When the (100) surface of MgHg2SSe2 (Cmc21) (12.7 Å film) is calculated with DFT-PBEsol, the ionisation energy is 5.9 eV.

We ran rev-vdW-DF2 on the (001) surface of CsLiI2 (P4/nmm) (10.5 Å film) and found that its ionisation energy is 5.2 eV.